At the r²SCAN+rVV10 level, RP Ca₃Hf₂O₇ ((001) film at 0% biaxial strain, space group Cmc21, the ideal Ruddlesden-Popper cell's axes a ≤ b) (remark: not checked against measurements) shows a mean polar displacement of Hf along a of 0.034 Å, a mean polar displacement of Hf along b of 0.034 Å, a mean polar displacement of Hf along c of 0.000 Å and an ionic polarization from formal charges of 12.6 μC/cm².
At the DFT (LDA) level, perovskite SrHfO₃ with 1 substitutional Hf_Sr and 1 V_Sr in 8 formula units (lowest arrangement found, stress-free, space group Pmm2, pseudocubic axes a ≤ b ≤ c) (remark: not checked against measurements; includes local shifts around the defects) shows a mean polar displacement of Hf along a of 0.000 Å, a mean polar displacement of Hf along b of 0.000 Å, a mean polar displacement of Hf along c of 0.093 Å and an ionic polarization from formal charges of 11.5 μC/cm².
According to r²SCAN+rVV10, Ruddlesden-Popper Sr3Hf2O7 ((001) film at 0% biaxial strain, space group Cmc21, the ideal Ruddlesden-Popper cell's axes a ≤ b) (remark: not checked against measurements) has a mean polar displacement of Hf along a of 0.010 Å, a mean polar displacement of Hf along b of 0.010 Å, a mean polar displacement of Hf along c of 0.000 Å and an ionic polarization from formal charges of 4.0 μC/cm².
At the DFT-PBEsol level, perovskite SrHfO3 with 2 N for O and 1 O vacancy in 8 formula units (lowest arrangement found, stress-free, space group P1, pseudocubic axes a ≤ b ≤ c) (remark: not checked against measurements; includes local shifts around the defects) shows a mean polar displacement of Hf along a of 0.008 Å, a mean polar displacement of Hf along b of 0.004 Å, a mean polar displacement of Hf along c of 0.014 Å and an ionic polarization from formal charges of 3.7 μC/cm².
At the r²SCAN+rVV10 level, perovskite SrHfO3 with 1 Ta for Hf and 1 N for O in 8 formula units (lowest arrangement found, stress-free, space group P1, pseudocubic axes a ≤ b ≤ c) (remark: not checked against measurements; includes local shifts around the defects) shows a mean polar displacement of Hf along a of 0.003 Å, a mean polar displacement of Hf along b of 0.002 Å and a mean polar displacement of Hf along c of 0.007 Å.
At the DFT (LDA) level, perovskite-structured SrHfO₃ with 1 vacancy on the Hf sublattice and 2 on the O sublattice per 8 f.u. (lowest-energy config. found, stress = 0, SG P1, pseudocubic a ≤ b ≤ c) (remark: not checked against measurements; includes local shifts around the defects) shows a mean polar displacement of Hf along a of 0.071 Å, a mean polar displacement of Hf along b of 0.047 Å, a mean polar displacement of Hf along c of 0.017 Å and an ionic polarization from formal charges of 18.8 μC/cm².
At the DFT-PBEsol level, SrHfO₃ (perovskite, 8 f.u. cell, 1 La in place of Sr, 1 N in place of O) (most stable of the arrangements considered, mechanically free, symmetry Pm, pseudocubic a, b, c from shortest to longest) (remark: not checked against measurements; includes local shifts around the defects) shows a mean polar displacement of Hf along a of 0.001 Å, a mean polar displacement of Hf along b of 0.004 Å and a mean polar displacement of Hf along c of 0.000 Å.
At the r²SCAN+rVV10 level, perovskite SrHfO3 with 2 Y for Hf and 1 O vacancy in 8 formula units (lowest arrangement found, stress-free, space group Pm, pseudocubic axes a ≤ b ≤ c) (remark: not checked against measurements; includes local shifts around the defects) shows a mean polar displacement of Hf along a of 0.000 Å, a mean polar displacement of Hf along b of 0.024 Å, a mean polar displacement of Hf along c of 0.030 Å and an ionic polarization from formal charges of 3.4 μC/cm².
At the DFT-PBEsol level, defective SrHfO₃ in the perovskite structure with 1 O vacancy and 1 Hf-site Sr per 8 f.u. (lowest-energy config. found, stress = 0, SG P1, pseudocubic a ≤ b ≤ c) (remark: not checked against measurements; includes local shifts around the defects) shows a mean polar displacement of Hf along a of 0.058 Å, a mean polar displacement of Hf along b of 0.017 Å, a mean polar displacement of Hf along c of 0.034 Å and an ionic polarization from formal charges of 12.1 μC/cm².